First-principles data

(CO2)(TeF6) (R-3) was studied in r2SCAN+rVV10, where its net magnetization equals 0.0 μB/atom. Within r2SCAN, PbMg2O4 (Pnma) is found to have a net magnetization of 0.0 μB/atom. Within r2SCAN+rVV10, Na3SbO (Cm) is found to have a net magnetization of 0.0 μB/atom. Ca2Ti5O9 (P1) was studied in r2SCAN+U, where its net magnetization equals 0.0 μB/atom. LaY(BO3)2 (R-3) was studied in r2SCAN, where its net magnetization equals 0.0 μB/atom. Al2Te2Se (Cc) was studied in r2SCAN+rVV10, where its net magnetization equals 0.0 μB/atom. antifluorite sodium oxide was studied in r2SCAN, where its net magnetization equals 0.0 μB/atom. Within HSE06, Al3RuO6 (C2) is found to have a net magnetization of 0.0 μB/atom. Within r2SCAN, HfMnGe (Pnma) is found to have a net magnetization of 0.0 μB/atom. Within r2SCAN, Y6Mg23H (Fm-3m) is found to have a net magnetization of 0.0 μB/atom. Mn2FeGe3 (Cmmm) was studied in r2SCAN, where its net magnetization equals 1.0 μB/atom. Within r2SCANh, YCu16In8B7Se32 (P-4) is found to have a net magnetization of 0.0 μB/atom. ZnSCl2 (C2) was studied in PBE0, where its net magnetization equals 0.0 μB/atom. L10 platinum manganese was studied in r2SCAN, where its net magnetization equals 0.0 μB/atom. Within r2SCAN+rVV10, PbCd14Te16 (P-42m) is found to have a net magnetization of 0.0 μB/atom. Within r2SCAN, Sr7HgTa32O88 (C2) is found to have a net magnetization of 0.0 μB/atom. Within r2SCAN, Dy4IrAl (F-43m) (remark: 4f moments left out) is found to have a net magnetization of 0.0 μB/atom. Within r2SCAN, Hf5Nb13Sn8C12 (P2/m) is found to have a net magnetization of 0.0 μB/atom. Within r2SCAN, Re5Al8 (I4/mmm) (remark: the magnetic order is undecided) is found to have a net magnetization of 0.1 μB/atom. Within r2SCAN, Na12V4O15(O2) (Pm) is found to have a net magnetization of 0.0 μB/atom. LiCdInI3Br (Pnma) was studied in r2SCAN, where its net magnetization equals 0.0 μB/atom. Within r2SCAN, KFe12Ge6 (P-62m) is found to have a net magnetization of 1.6 μB/atom. KBaHfWO5N (Imm2) was studied in r2SCAN, where its net magnetization equals 0.0 μB/atom. Sc2TaC2Br (P63/mmc) was studied in r2SCAN, where its net magnetization equals 0.0 μB/atom.